{"compound": "orthorhombic MgSiN2(010)/ferroelectric orthorhombic ZrO2(110) stack, fit 3", "method": "r2SCAN+rVV10 with HSE06 band edges", "band offset VBM(MgSiN2) − VBM(ZrO2) [eV]": 1.38, "band offset CBM(MgSiN2) − CBM(ZrO2) [eV]": 1.46}